DFT results

Formula & Space group & System & Method & EA [eV] \\
\hline
CaH2PbO2Br2 & Cm & (010) surface, 5.8 Å film & LDA & 3.65 \\
In2HfO5 & Cmcm & (001) surface, 10.7 Å film & r²SCAN+D3(BJ) & 3.75 \\